{"compound": "bare copper(100)", "system": "reaction Hf(NMe2)4 → Hf(NMe2)3* + NMe2* (Hf(NMe2)4 = tetrakis(dimethylamido)hafnium) at a full inhibitor layer of butanethiol (bound by BuSH → C4H9S* + ½ H2; 5.9 per nm²), less one molecule per cell,, lateral cell area 1.01 nm², under 10 Pa of gas", "method": "transition-state theory on optB88-vdW//r2SCAN+rVV10", "remark": "not checked against measurements; a surface atom is drawn up, over an unknown barrier; from a constrained structure, not a true saddle; its electronic state is in doubt; the reference layer relaxed to a lower form; with estimated vibrations", "log10 of the rate constant from the adsorbed state in s⁻¹ at 250 °C": -29.0}
{"compound": "OH-terminated amorphous Al2O3 (7.2 OH nm⁻²)", "system": "reaction O-H* + MoO2(acac)2 → O-MoO2(acac)* + Hacac (MoO2(acac)2 = bis(acetylacetonato)dioxomolybdenum) at a full inhibitor layer of acetic acid (bound by AcOH + OH* → C2H3O2* + H2O; 5.4 per nm²), less one molecule per cell,, cell footprint 1.11 nm²", "method": "r2SCAN+rVV10", "remark": "one patch of a glass that a learned potential made; the inhibitors move aside, over an unknown barrier; the reference layer relaxed to a lower form; the slab has a lower form", "Bader charge on the reacting H atom in the transition state [e]": 0.65, "Bader charge on the reacting Mo atom in the transition state [e]": 2.70}
{"compound": "amorphous HfO2 with 6.7 OH per nm²", "system": "reaction O-H* + HfCpCl3 → O-Hf(C5H5)Cl2* + HCl (HfCpCl3 = trichloro(cyclopentadienyl)hafnium) at a full inhibitor layer of acetic acid (bound by AcOH + OH* → C2H3O2* + H2O; 6.7 per nm²), less one molecule per cell,, 1.19 nm² cell", "method": "r2SCAN+rVV10", "remark": "not checked against measurements; a surface atom is drawn up, over an unknown barrier; from a constrained structure, not a true saddle; one patch of a glass that a learned potential made", "transition-state energy referenced to the reactants at infinite separation [eV]": 1.12, "Ea from the adsorbed state [eV]": 2.25, "shift of the transition-state energy by the inhibitor, inhibited less uninhibited surface, each at its best site [eV]": 2.32}
{"compound": "amorphous SiO2 with 4.1 OH per nm²", "system": "H2O adsorbed on a full inhibitor layer of (dimethylamino)dimethyl(octyl)silane (bound by SiMe2(nOct)(NMe2) + H* → SiC10H23* + C2H7N; 2.8 per nm²), 1.45 nm² cell", "method": "ωB97M-V//r2SCAN+rVV10", "remark": "r2SCAN+rVV10 missed its lab check on layers' densities and losses; one patch of a glass that a learned potential made; the reference surface relaxed to a lower form; the slab has a lower form", "molecular ΔE_ads (negative for binding) [eV]": -0.39}
{"compound": "wurtzite CoO(0001) with 5.7 bridging OH per nm² (a model of cobalt's native oxide), carrying the product of Ru(EtCp)2 → C14H17Ru* + H* (by C-H scission, and then H2O leaves to the gas, taking the surface's OH with it)", "system": "H2 adsorbed, cell footprint 1.40 nm²", "method": "transition-state theory on rev-vdW-DF2//r2SCAN+rVV10", "remark": "not checked against measurements; the precursor's own reaction is doubtful; this method nearly closes the oxide's gap", "Arrhenius parameter Ea of molecular desorption at 250 °C [eV]": 0.01, "log10 of the molecular desorption rate constant in s⁻¹ at 150 °C": 12.6, "log10 of the molecular desorption rate constant in s⁻¹ at 250 °C": 12.6, "log10 of the molecular desorption rate constant in s⁻¹ at 350 °C": 12.6, "log10 of the molecular desorption rate constant in s⁻¹ at 450 °C": 12.6}
{"compound": "bare molybdenum(110)", "system": "reaction [C3H4F3S]* + MoO2Cl2 → Cl* + [C3H4F3S]MoO2Cl* at a full inhibitor layer of CF3C2H4SH (bound by CF3C2H4SH → C3H4SF3* + ½ H2; 5.9 per nm²), less one molecule per cell,, lateral cell area 1.54 nm², under 10 Pa of gas", "method": "transition-state theory on optB88-vdW//r2SCAN+rVV10", "remark": "not checked against measurements; from a constrained structure, not a true saddle; the reference layer relaxed to a lower form; the separated products may be too high; the top may be a constrained point on the way into the layer; with estimated vibrations", "log10 of net reaction events per site per second at 250 °C, disregarding competing reactions": -8.7, "log10 of net reaction events per site per second at 400 °C, disregarding competing reactions": -6.9, "log10 of net reaction events per site per second at 550 °C, disregarding competing reactions": -5.7}
{"compound": "clean TiN(100)", "system": "reaction C5H13O2Si* + H2O → C5H14O3Si + H* at a full inhibitor layer of trimethoxy(propyl)silane (bound by Si(nPr)(OMe)3 → SiC5H13O2* + CH3O*; 1.7 per nm²), cell footprint 1.78 nm²", "method": "optB88-vdW//r2SCAN+rVV10", "remark": "r2SCAN+rVV10 missed its lab check on layers' densities and losses; its electronic state is in doubt; other bonds change too", "reaction energy to the adsorbed products, relative to the separated reactants [eV]": 0.05, "energy of desorption of the volatile product [eV]": 1.31}
{"compound": "bare ruthenium(0001)", "system": "Si(NCO)4 adsorbed, cell footprint 1.01 nm²", "method": "transition-state theory on optB88-vdW//r2SCAN+rVV10", "remark": "not checked against measurements", "Arrhenius parameter Ea of molecular desorption at 250 °C [eV]": 2.31, "log10 of the molecular desorption rate constant in s⁻¹ at 150 °C": -4.6, "log10 of the molecular desorption rate constant in s⁻¹ at 250 °C": 0.7, "log10 of the molecular desorption rate constant in s⁻¹ at 350 °C": 4.3, "log10 of the molecular desorption rate constant in s⁻¹ at 450 °C": 6.8}
{"compound": "OH-terminated disordered RuO2 layer on Ru(0001) at 3.8 OH/nm², modelling native ruthenium oxide", "system": "reaction O-H* + HfCp2Cl2 → O-Hf(C5H5)2Cl* + HCl (HfCp2Cl2 = dichlorobis(cyclopentadienyl)hafnium), lateral cell area 1.57 nm², under 10 Pa of gas", "method": "transition-state theory on r2SCAN+rVV10", "remark": "this method missed its lab check on sticking probabilities; a lower path may exist; includes a rearrangement of the surface; one patch of a glass that a learned potential made", "log10 of net reaction events per site per second at 150 °C, disregarding competing reactions": 4.1, "log10 of net reaction events per site per second at 250 °C, disregarding competing reactions": 4.1, "log10 of net reaction events per site per second at 350 °C, disregarding competing reactions": 4.0, "log10 of net reaction events per site per second at 450 °C, disregarding competing reactions": 3.9}
{"compound": "amorphous MoO3 with an OH density of 4.1 nm⁻², as a model of native Mo oxide", "system": "tricarbonyl(trimethylenemethane)ruthenium adsorbed on a full inhibitor layer of butylphosphonic acid (bound by BuPO3H2 + OH* → PC4H10O3* + H2O; 3.4 per nm²), cell footprint 1.46 nm²", "method": "transition-state theory on optB88-vdW//r2SCAN+rVV10", "remark": "not checked against measurements; one patch of a glass that a learned potential made; with estimated vibrations", "log10 of the molecular desorption rate constant in s⁻¹ at 150 °C": 10.4, "log10 of the molecular desorption rate constant in s⁻¹ at 250 °C": 11.8, "log10 of the molecular desorption rate constant in s⁻¹ at 350 °C": 12.7}
{"compound": "bare tungsten(110)", "system": "H2 adsorbed on a full inhibitor layer of N,N-dimethylaniline (bound by PhNMe2 → C8H10N* + ½ H2; 2.0 per nm²), cell footprint 1.48 nm²", "method": "transition-state theory on r2SCAN+rVV10", "remark": "this method missed its lab check on layers' densities and losses", "log10 of the prefactor of molecular desorption in s⁻¹ at 250 °C": 12.8, "log10 of the molecular desorption rate constant in s⁻¹ at 250 °C": 12.9, "log10 of the molecular desorption rate constant in s⁻¹ at 350 °C": 12.9, "log10 of the molecular desorption rate constant in s⁻¹ at 450 °C": 12.9}
{"compound": "amorphous Si3N4 bearing 4.3 fluorine atoms and 4.3 NH groups per square nanometer", "system": "tricarbonyl(2,3-dimethylbutadiene)ruthenium adsorbed, cell footprint 1.16 nm²", "method": "transition-state theory on ωB97M-V//r2SCAN+rVV10", "remark": "not checked against measurements; one patch of a glass that a learned potential made; the slab has a lower form", "Arrhenius parameter Ea of molecular desorption at 250 °C [eV]": 0.77, "log10 of the molecular desorption rate constant in s⁻¹ at 150 °C": 8.8, "log10 of the molecular desorption rate constant in s⁻¹ at 250 °C": 10.5, "log10 of the molecular desorption rate constant in s⁻¹ at 350 °C": 11.7, "log10 of the molecular desorption rate constant in s⁻¹ at 450 °C": 12.5}
{"compound": "bare Ir(111)", "system": "reaction [C4H9S]* + MoO2Cl2 → Cl* + [C4H9S]MoO2Cl at a full inhibitor layer of butanethiol (bound by BuSH → C4H9S* + ½ H2; 5.7 per nm²), 1.59 nm² cell, gas at 10 Pa", "method": "transition-state theory on optB88-vdW//r2SCAN+rVV10", "remark": "not checked against measurements; from a constrained structure, not a true saddle; the top may be a constrained point on the way into the layer; with estimated vibrations", "log10 of net reaction events per site per second at 250 °C, disregarding competing reactions": -19.7, "log10 of net reaction events per site per second at 400 °C, disregarding competing reactions": -15.4, "log10 of net reaction events per site per second at 550 °C, disregarding competing reactions": -12.6}
{"compound": "a-Ta2O5 (4.7 OH nm⁻²) bearing O-Ru(dmpd)* from O-H* + Ru(dmpd)2 → O-Ru(dmpd)* + Hdmpd", "system": "reaction Ru(dmpd)* + H2 → RuH* + Hdmpd, cell footprint 1.27 nm²", "method": "r2SCAN+rVV10", "remark": "not checked against measurements; one patch of a glass that a learned potential made; the precursor's own reaction is doubtful; the reference surface relaxed to a lower form; the slab has a lower form", "reaction energy to the adsorbed products, relative to the separated reactants [eV]": -0.29, "ΔE_rxn (separated reactants → separated products) [eV]": 2.97, "reaction energy from the separated reactants to the separated products, with the surface annealed [eV]": 2.21, "energy of desorption of the volatile product [eV]": 3.26}